Calculated properties

Crystal & Symmetry & System & Theory & V/N [A^3/atom] \\
\hline
rhombohedral BBe$_{2}$HO$_{3}$ & R$\bar{3}$c, rhombohedral & ε$_{biax}$ = -3% in the (0001) plane & DFT-r2SCAN & 9 \\
IrNiCu3Al5 & Cm & - & DFT-PBEsol & 14 \\